Computed values

[DFT (PBEsol)] LiLuTe₂ in R3̄m: formation energy = -1.24 eV/atom